We ran hybrid DFT (HSE06) on Au on Ti's site in rutile TiO2 [P42/mnm] (with the pure elements as reservoirs) (remark: a hybrid suits this metal reservoir poorly; not checked against measurements) and found that its energy of defect formation with the Fermi level at the gap centre is 11.27 eV, its q minimizing the formation energy E_f(q) at EF = Eg/2 above the VBM is -1 e, its formation energy (charge +1, Fermi level at VBM) is 9.73 eV, its formation energy (charge -1, Fermi level at VBM) is 12.97 eV, its formation energy (charge -2, Fermi level at VBM) is 15.28 eV and its formation energy (charge -3, Fermi level at VBM) is 17.84 eV.